First-principles data

C (space group Fd-3m), defect pair of an Al substitutional and the C self-interstitial, charge 0, spin 1/2, about C1 symmetry, nucleus: C with 4 C at 1.42 to 1.57 Å and 1 Al at 2.24 Å, 2.2 Å from the atom with the most spin by HSE06 → isotropic ¹³C hyperfine coupling constant 56.7 MHz, dipolar ¹³C hyperfine coupling constant T (A∥ = a_iso + 2T) 4.69 MHz, ∫(ρ↑ − ρ↓) dV over the atom's Voronoi cell 0.034 electrons, site-projected net spin of s character (PAW sphere) 0.008 electrons, p-projected spin magnetization within the atom's PAW sphere 0.020 electrons
4H-SiC, defect pair of a P-on-Si substitution and a Ti-on-Si substitution, 4H polytype, charge 0, spin 1/2, on the quasi-cubic site of Si and the quasi-cubic site of Si, about C1 symmetry, nucleus: C with 3 Si at 1.84 to 1.85 Å and 1 Ti at 2.11 Å, 2.11 Å from the atom with the most spin by PBEsol on HSE06 geometries → isotropic ¹³C hyperfine coupling constant -10.5 MHz, dipolar ¹³C hyperfine coupling constant T (A∥ = a_iso + 2T) -0.66 MHz, ∫(ρ↑ − ρ↓) dV over the atom's Voronoi cell 0.015 electrons